DFT results

Crystal  Space group  System  Method  Remark  Result  experimental value
Rb<sub>2</sub>NiO<sub>2</sub>(110) surface  I4/mmm  -  the study of adsorption in HSE06 (starting from r²SCAN's structures)  -  hydrogen adsorption energy calculated with the HSE06 hybrid functional -0.44 eV  -
Co<sub>6</sub>Al<sub>19</sub>  C2/m  -  MS2  -  net spin moment 0.00 Bohr magnetons per atom  -
Sr<sub>23</sub>ZnNi<sub>24</sub>O<sub>72</sub>  Cm  -  r²SCAN+U  -  net spin moment 0.00 Bohr magnetons per atom  -
ScMg<sub>2</sub>Ag  Fm-3m  -  r²SCAN, harmonic  -  frequency of the lowest-lying optic mode at the Brillouin-zone centre (r²SCAN, imaginary taken as negative) 109 1/cm; highest Γ-point phonon frequency without LO-TO splitting (r2SCAN) 283 1/cm; lowest wavenumber of the cell-doubling phonons calculated with r2SCAN (negative if imaginary) -32 1/cm; phonon ω<sub>min</sub> (r2SCAN, negative if imaginary, else 0) -32 1/cm; maximum phonon frequency (r2SCAN) 298 1/cm  -
LiSr<sub>4</sub>Ag<sub>3</sub>  Pmm2  -  r²SCAN+rVV10  -  bulk modulus B<sub>0</sub> 26 GPa  -
NaZnF3  Pnma  (010) surface  HSE06, as a correction to r²SCAN+rVV10  from the mean of two faces 0.9 eV apart; about 0.6 eV more on a face of like energy  ionization energy I from DFT-HSE06 8.31 eV; E<sub>vac</sub> − E<sub>C</sub> (HSE06) 1.86 eV  -
LaIn3  Pm-3m  no spin  r²SCAN  -  heat of formation -0.59 eV per atom  LaIn3 (AuCu3 type, Pm-3m): formation enthalpy = -209 kJ/mol (298 K, calorimetry)
Ti2Ni3Ir3  P4mm  -  r²SCAN+rVV10  -  net spin moment 0.00 Bohr magnetons per atom  -
Mo<sub>4</sub>N<sub>3</sub>  Imm2  -  r²SCAN  -  volume per atom 10.9 Å^3/atom  -
Pb<sub>2</sub>HfF<sub>8</sub>  C2/m  -  HSE06  -  calculated min. direct gap 6.50 eV  -
SrPb15Zr16O48  Imm2  -  HSE06  -  calculated band gap 4.00 eV  -
TiWCu(103) surface  P4/nmm  -  r²SCAN  -  workfunction 4.49 eV  -
ScPd<sub>4</sub>Au<sub>4</sub>(411) surface  I4/mmm  -  r²SCAN  -  workfunction 4.75 eV  -
KErBr<sub>4</sub>  P2/c  -  r²SCAN+rVV10  -  density 4.26 g/cm3; signed distance to the hull of all other phases (positive above) 42 meV atom⁻¹  -
FeIn17Mo3O36  P1  -  r²SCAN  -  shear modulus of elasticity 62 GPa; elastic modulus (E) 165 GPa  -
Zn<sub>4</sub>OF<sub>6</sub>  P4<sub>2</sub>/nmc  -  TASK  -  calculated E<sub>g</sub>^dir − E<sub>g</sub> (TASK) 0.10 eV  -
Ag<sub>2</sub>HgSiSeS<sub>3</sub>(010) surface  Cm  -  the study of adsorption in HSE06+D4 (starting from r²SCAN's structures)  at this coverage  ΔE_H* (HSE06+D4) 0.29 eV  -
Ca<sub>5</sub>Ni<sub>9</sub>As<sub>7</sub>  P-6  -  r²SCAN  -  heat of formation -0.71 eV per atom  -
FeSn(BO<sub>3</sub>)<sub>2</sub>  R-3  -  HSE06  -  heat of formation -2.11 eV per atom  -
beta-magnesium molybdate  -  -  r²SCAN0  -  heat of formation -2.44 eV per atom  formation enthalpy = -329.9 kcal/mol (298 K)
Ba<sub>2</sub>Sb<sub>2</sub>O<sub>7</sub>(121) surface  Imma  -  r²SCAN+rVV10  may be polar  E<sub>surf</sub> 1.43 J/m²  -
NdNi2Sb2  I4/mmm  -  r²SCAN  -  volume per atom 20.1 Å^3/atom  -
MgZnSn2As4  I-4  -  r²SCAN+rVV10  -  elongation of the Wulff shape 1.04; flatness of the equilibrium crystal habit 1; percentage of total facet area from the dominant form in the equilibrium morphology 32 %; Wulff-averaged surface energy 0.82 J/m²; formation energy of a 5 nm nanoparticle -0.151 eV per atom; particle sphericity from the Wulff construction 0.96  -
V<sub>3</sub>Mn<sub>2</sub>Ru  P-3m1  -  r²SCAN  -  net spin moment 0.09 Bohr magnetons per atom  -